Calculated properties

* the aqueous cleavage of the Ge-O bond of Ge(OH)3-OSiH3 (a cluster model of SiGe's oxide) by water, no further explicit waters, etchant at 1 mol/L, an alternative to the lowest path found, associative path: LC-ωPBE-D3(BJ)/SMD//B3LYP-D4 (remark: this method missed its lab check) ΔG‡ at 25 °C (maximum rise in G from the reactants or any prior minimum) 109.8 kJ/mol
* aqueous cleavage of the Si-O bond of Si(OH)2-O in the ring Si(OH)2O(SiH2O)4 (a cluster model of SiO2) by HF with HCl, 3 additional explicit water molecules, 1 M preassociated etchant, alternative associative pathway, not the lowest path found: ωB97M-V/C-PCM//B3LYP-D4 (remark: this method missed its lab check) ΔG‡ at 25 °C (maximum rise in G from the reactants or any prior minimum) 64.8 kJ/mol
* the aqueous cleavage of the Si-C bond of SiF3-CH2SiH3 (a cluster model of SiC or SiCO) by HF with H3O⁺, 3 further explicit waters, etchant at 1 mol/L, its parts already together, associative path: r²SCAN-D4/SMD//B3LYP-D4 (remark: this method missed its lab check) ΔG‡ at 25 °C (maximum rise in G from the reactants or any prior minimum) 139.3 kJ/mol, log10 of the Eyring rate constant per bond (s⁻¹) at 25 °C and 1 M preassociated etchant -11.6
* aqueous-phase oxidation of the Ge-Ge bond of GeH₂(OH)-GeH₃ (Ge cluster model) by H₂O₂ + HCl, stepwise oxidation by 1 molar preassociated etchant with 3 added explicit waters: PBE0-D3(BJ)/SMD//B3LYP-D4 (remark: this method missed its lab check; ωB97M-V's barriers for Ge and SiGe are far above those from measured etch rates) Gibbs free energy of activation ΔG‡ at 25 °C for the greatest climb from the reactants or any previously reached minimum (whether or not on the path) 100.7 kJ/mol, log10 of the Eyring rate constant per bond (s⁻¹) at 25 °C and 1 M preassociated etchant -4.9